SrAg9Zn3 in P-1, neutral Ag vacancy (14-fold site), 26-atom cell / HSE / electronic DOS in a window of about ±0.4 eV centered on the Fermi energy: 0.290 states/eV per atom
IrNiCuAlGa₂ in No. 107 / GGA-PBEsol / electronic DOS in a window of about ±0.4 eV centered on the Fermi energy: 0.301 states/eV per atom / IrNiCuAl₃–IrNiCuGa₃ mixing energy (P4mm endmembers as reference): 7.316 meV per atom
WTi2SnS8 in C2/m, neutral Ti vacancy, 36-atom cell / r²SCAN / electronic DOS in a window of about ±0.4 eV centered on the Fermi energy: 0.285 states/eV per atom
HfPt₃Pd₄ in No. 12, Mn-on-Hf substitution, substitution level 1/4 / GGA-PBEsol (remark: doubtful: it relaxed to a cell whose proportions differ from the given one's by over 8%) / electronic DOS in a window of about ±0.4 eV centered on the Fermi energy: 0.927 states/eV per atom / spin polarization P close to the Fermi level: 3.85 % / net spin magnetic moment per cell: 4.82 Bohr magnetons / largest atomic spin magnetic moment: 3.886 Bohr magnetons
Ti₃Si in No. 63, Bi-on-Si substitution, substitution level 1/8 / HSE (remark: doubtful: the cells may differ in a second way, such as a distortion that only some of them made, so their differences needn't come from the stated change) / electronic DOS in a window of about ±0.4 eV centered on the Fermi energy: 0.527 states/eV per atom
Zr₂GaN in No. 160 / AM05 / electronic DOS in a window of about ±0.4 eV centered on the Fermi energy: 0.388 states/eV per atom
Mg₂ZrPt₉ in No. 123 / r2SCAN+SOC / electronic DOS in a window of about ±0.4 eV centered on the Fermi energy: 0.670 states/eV per atom
Ti3Ta2Nb2N7 in Cm, neutral Ta vacancy (site 1 of 2), 42-atom cell / r²SCAN / electronic DOS in a window of about ±0.4 eV centered on the Fermi energy: 0.421 states/eV per atom
La₂Au₃Cu in No. 25, Cd-on-Au substitution (next to 3 Au), substitution level 1/12 / SG4 / electronic DOS in a window of about ±0.4 eV centered on the Fermi energy: 0.705 states/eV per atom
Y₂NO in No. 166 / HSE / electronic DOS in a window of about ±0.4 eV centered on the Fermi energy: 0.215 states/eV per atom
Mo₄Cr₃ in No. 139, Fe-on-Cr substitution (8-fold site), substitution level 1/15 / rMS-RPBEl / electronic DOS in a window of about ±0.4 eV centered on the Fermi energy: 0.760 states/eV per atom / spin polarization P close to the Fermi level: 3.20 % / net spin magnetic moment per cell: 2.362 Bohr magnetons / largest atomic spin magnetic moment: 2.188 Bohr magnetons
tin monosulfide in No. 38 / r2SCAN+rVV10 / electronic DOS in a window of about ±0.4 eV centered on the Fermi energy: 0.051 states/eV per atom
Pd₃In in No. 221 / HSE / electronic DOS in a window of about ±0.4 eV centered on the Fermi energy: 0.516 states/eV per atom
Ti₂NbCo₃ in No. 15 / r²SCAN / electronic DOS in a window of about ±0.4 eV centered on the Fermi energy: 0.733 states/eV per atom
RuCuSn₄ in No. 69, Cd-on-Sn substitution, substitution level 1/16 / r²SCAN / electronic DOS in a window of about ±0.4 eV centered on the Fermi energy: 0.397 states/eV per atom
Mo₃RuC₂N₂ in No. 164 / r²SCAN / electronic DOS in a window of about ±0.4 eV centered on the Fermi energy: 0.541 states/eV per atom